MgZn3Se4 (space group P-43m), interstitial Al, an ordered alloy by HSE06 -> shortest Al–Se bond length, q = +3 2.40 Å